DFT results

Calculations on monoclinic ErBiCl6 in No. 5 with r2SCAN+rVV10 yield a dNN(Er–Cl) of 2.61 Å and a dNN(Bi–Cl) of 2.72 Å.
With r2SCAN+U+rVV10, we obtain for monoclinic NaCrBr4 in No. 12 a dNN(Cr–Br) of 2.50 Å and a dNN(Na–Br) of 2.86 Å.
Calculations on trigonal KLiRhCl6 in No. 149 with r2SCAN+rVV10 yield a dNN(Rh–Cl) of 2.32 Å, a dNN(Li–Cl) of 2.49 Å and a dNN(K–Cl) of 3.08 Å.
Calculations on orthorhombic YSc2Ag in No. 71 with r2SCAN yield a dNN(Sc–Ag) of 2.93 Å and a dNN(Y–Ag) of 3.11 Å.
With r2SCAN, we obtain for rhombohedral CaGeSi in No. 166 a dNN(Ge–Si) of 2.47 Å, a dNN(Ca–Ge) of 3.09 Å and a dNN(Ca–Si) of 3.09 Å.
Calculations on LaNi2Ir in R-3m with r2SCAN yield a dNN(Ni–Ir) of 2.45 Å and a dNN(La–Ni) of 2.68 Å.
With r2SCAN+rVV10, we obtain for La3ZnGaSe7 in P63 a dNN(Ga–Se) of 2.37 Å, a dNN(Zn–Se) of 2.37 Å and a dNN(La–Se) of 2.98 Å.
With r2SCAN, we obtain for monoclinic CsTaNiS3 in No. 11 a dNN(Ni–S) of 2.23 Å, a dNN(Ta–S) of 2.37 Å and a dNN(Cs–S) of 3.42 Å.
With r2SCAN+rVV10, we obtain for monoclinic Tl2Po5 in No. 12 a Po–Po nearest-neighbor distance of 3.13 Å and a dNN(Tl–Po) of 3.45 Å.
With r2SCAN+U, we obtain for monoclinic CsTl2CeF6 in No. 14 a dNN(Ce–F) of 2.30 Å, a dNN(Tl–F) of 2.65 Å and a dNN(Cs–F) of 2.92 Å.
Calculations on cubic LaYMgAl in No. 216 with r2SCAN yield a dNN(La–Al) of 3.28 Å and a dNN(Y–Mg) of 3.28 Å.
With r2SCAN+U+rVV10, we obtain for monoclinic Fe2GaCl8 in No. 8 a dNN(Fe–Cl) of 2.14 Å and a dNN(Ga–Cl) of 2.29 Å.
With r2SCAN, we obtain for tetragonal La2RuAgN in No. 123 a dNN(Ru–N) of 1.92 Å, a dNN(La–N) of 2.65 Å and a dNN(La–Ag) of 3.27 Å.
With r2SCAN, we obtain for cubic manganese gallium nitride (Mn3GaN) in No. 221 a dNN(Mn–N) of 2.00 Å and a dNN(Mn–Ga) of 2.82 Å.
Calculations on triclinic C14H14N2O5 in No. 2 with r2SCAN+rVV10 yield a dNN(H–O) of 1.01 Å, a dNN(H–N) of 1.02 Å, a dNN(C–H) of 1.08 Å, a dNN(C–O) of 1.24 Å, a dNN(C–N) of 1.33 Å and a C–C nearest-neighbor distance of 1.38 Å.
Calculations on Zr6ON in P-31c with r2SCAN yield a dNN(Zr–N) of 2.25 Å and a dNN(Zr–O) of 2.29 Å.